According to revTPSS, a neutral Ta vacancy (V(Ta)) in silver tantalate (AgTaO3) [R-3c] (calculated in a cell of 40 atoms) has a net spin moment of the cell of 1 μB and a largest spin moment on one atom of 0.339 μB.
According to GGA-PBEsol, C replacing P (C(P)) in Al2Ga4N5P [Cm] (1 out of 6) (remark: doubtful) has a net spin moment of the cell of 0.333 μB and a largest spin moment on one atom of 0.096 μB.
At the GGA-PBEsol level, F replacing O (F(O)) (3-fold site) in ZnNiGeO4 [Cmcm] (12.5% F substitution) (remark: not the ground state; doubtful: the moment doesn't fit the electron count, so bands are partly filled on this k-mesh) shows a net spin moment of the cell of 3.316 μB and a largest spin moment on one atom of 1.429 μB.
At the SCAN+rVV10 level, a neutral Sb vacancy (V(Sb)) (site 3 of 3) in Al5GaAs3Sb3 [Cm] (calculated in a cell of 24 atoms) (remark: doubtful: the moment doesn't fit the electron count, so bands are partly filled on this k-mesh) shows a net spin moment of the cell of 0.778 μB and a largest spin moment on one atom of 0.066 μB.
At the GGA-PBEsol level, P replacing Se (P(Se)) in lanthanum sesquiselenide (La2Se3) [R-3c] (16.7% P substitution) shows a net spin moment of the cell of 1 μB and a largest spin moment on one atom of 0.277 μB.
At the PBEsol+SOC level, Fe replacing Mn (Fe(Mn)) in βII-lithium manganese orthosilicate (1 out of 4) shows a net spin moment of the cell of 19 μB, a largest spin moment on one atom of 4.381 μB and a largest orbital moment on one atom, in size of 0.121 μB.
At the r²SCAN level, S replacing Cl (S(Cl)) in VCsCl6 [F-43m] (1 out of 24) shows a net spin moment of the cell of 1 μB and a largest spin moment on one atom of 0.378 μB.
At the r2SCAN+D3(BJ)-ATM level, Ag replacing Zn (Ag(Zn)) (site 2 of 2) in Zn3Mg4O7 [I4/mmm] (6.67% Ag substitution) shows a net spin moment of the cell of 1 μB and a largest spin moment on one atom of 0.413 μB.
According to r2SCAN+D3(BJ)-ATM, neutral antisite C on the Br sublattice (C(Br)) in Ba2CN2BrI [Cm] (calculated in a cell of 28 atoms) (remark: doubtful: it relaxed to a cell whose proportions differ from the given one's by over 8%) has a net spin moment of the cell of 3 μB and a largest spin moment on one atom of 2.400 μB.
At the AM05 level, vanadium replacing Al in 2H-silver aluminum oxide (1 out of 8) shows a net spin moment of the cell of 1.939 μB and a largest spin moment on one atom of 1.628 μB.
According to GAM, Bi replacing vanadium (Bi(V)) in trirutile VTa2O6 (1 out of 4) (remark: not the ground state; doubtful: the moment doesn't fit the electron count, so bands are partly filled on this k-mesh) has a net spin moment of the cell of 9.559 μB and a largest spin moment on one atom of 2.524 μB.
At the GGA-PBEsol level, a neutral Sm vacancy (V(Sm)) in NbSmNaKO5 [P4/nmm] (calculated in a cell of 36 atoms) shows a net spin moment of the cell of 12 μB and a largest spin moment on one atom of 4.748 μB.
According to r²SCAN, Sn replacing Nb (Sn(Nb)) in niobium oxide arsenate (NbAsO5) [P4/n] (1 out of 4) has a net spin moment of the cell of 1 μB and a largest spin moment on one atom of 0.765 μB.
At the r²SCAN level, In replacing Si (In(Si)) in wurtz-kesterite FeAg2SiS4 (1 out of 4) shows a net spin moment of the cell of 17 μB and a largest spin moment on one atom of 3.474 μB.
At the r2SCAN+D3(BJ)-ATM level, vanadium replacing Si in HgCu2SiS2Se2 [C2] (1 out of 4) shows a net spin moment of the cell of 1 μB and a largest spin moment on one atom of 1.226 μB.
According to r²SCAN, a neutral Ta interstitial in Cu3TaS3Te [R3m] (32-atom cell) has a net spin moment of the cell of 1 μB and a largest spin moment on one atom of 0.361 μB.
According to GGA-PBEsol, Fe replacing Sn (Fe(Sn)) in NaCl-type tin monoselenide (1 out of 16) has a net spin moment of the cell of 4.002 μB and a largest spin moment on one atom of 3.209 μB.
At the BEEF-vdW level, a neutral In vacancy (V(In)) (site 1 of 7) in In7PAs4Sb2 [R3m] (calculated in a cell of 42 atoms) shows a net spin moment of the cell of 1.028 μB and a largest spin moment on one atom of 0.192 μB.
At the vdW-DF2 level, Te replacing Ta (Te(Ta)) in tantala (Ta2O5) [Cmmm] (12.5% Te substitution) (remark: doubtful) shows a net spin moment of the cell of 0.335 μB and a largest spin moment on one atom of 0.072 μB.
At the r2SCAN+D3(BJ) level, C substituting for N (site 2 of 8) in Ga3AlB4N8 [Pm] (6.25% C) (remark: doubtful: the moment doesn't fit the electron count, so bands are partly filled on this k-mesh) shows a net spin moment of the cell of 0.501 μB and a largest spin moment on one atom of 0.185 μB.
According to GGA-PBEsol, a neutral Ge vacancy (V(Ge)) (site 1 of 2) in 4H-germanium carbide (calculated in a cell of 32 atoms) (remark: doubtful) has a net spin moment of the cell of 0.438 μB and a largest spin moment on one atom of 0.229 μB.
At the vdW-DF level, Nb substituting for In (site 2 of 2) in gamma-InSe [R3m] (1 in 14) shows a net spin moment of the cell of 2 μB and a largest spin moment on one atom of 1.512 μB.
According to rVV10, Sn replacing Ga (Sn(Ga)) (site 1 of 3) in ordered In0.25Ga0.75S [R3m] (1 out of 12) (remark: doubtful: the moment doesn't fit the electron count, so bands are partly filled on this k-mesh) has a net spin moment of the cell of 0.556 μB and a largest spin moment on one atom of 0.070 μB.
At the r²SCAN level, a neutral C vacancy (V(C)) in Au3NiKC6N6 [P312] (calculated in a cell of 34 atoms) shows a net spin moment of the cell of 6 μB and a largest spin moment on one atom of 1.743 μB.
According to GGA-PBEsol, Gd replacing Ag (Gd(Ag)) in silver indium telluride (AgInTe2) [I-42d] (1 out of 8) (remark: doubtful) has a net spin moment of the cell of 6.783 μB and a largest spin moment on one atom of 6.813 μB.
According to r2SCAN+D3(BJ), a neutral Mg vacancy (V(Mg)) in Zn2MgSe3 [I-4m2] (calculated in a cell of 30 atoms) has a net spin moment of the cell of 1.989 μB and a largest spin moment on one atom of 0.235 μB.
According to DFT-LDA, Sb substituting for Se in K2PbSSe [P-1] (1 in 6) has a net spin moment of the cell of 1 μB and a largest spin moment on one atom of 0.576 μB.
According to GGA-PBEsol, a neutral interstitial F atom (F(i)) in PtNiSr3O6 [R-3c] (calculated in a cell of 44 atoms) has a net spin moment of the cell of 9 μB and a largest spin moment on one atom of 1.575 μB.
At the LMBJ level, Pb replacing Al (Pb(Al)) in Rh2O3(II)-type aluminum oxide (1 out of 16) shows a net spin moment of the cell of 1 μB and a largest spin moment on one atom of 0.361 μB.
According to HSE12, S replacing N (S(N)) in SnMn3N [Pm-3m] (1 out of 7) has a net spin moment of the cell of 69.37 μB and a largest spin moment on one atom of 3.191 μB.
According to optPBE-vdW, a neutral Ge vacancy in YScGe2O7 [C2] (33-atom cell) has a net spin moment of the cell of 4 μB and a largest spin moment on one atom of 0.785 μB.
At the WC level, Al replacing Sn (Al(Sn)) in SnTiS4 [P2221] (1 out of 4) shows a net spin moment of the cell of 0.984 μB and a largest spin moment on one atom of 0.197 μB.